First-principles data

[PET-OMat-S+D3(BJ) (machine-learned potential)] AlN2Sc (P3m1): formation energy = -1.59 eV/atom
[GGA-PBE] HfSi6Ta2 (C222): formation energy = -0.49 eV/atom
[WC] CrMoN2 (R-3m) (remark: not the ground state; doubtful: it includes the strain energy of another functional's geometry): formation energy = -0.40 eV/atom
[GGA-PBEsol] Al2CdO4 (Imma): formation energy = -2.35 eV/atom; vs expt.: Al2CdO4 (phase not stated): formation enthalpy = -1919 kJ/mol (298 K)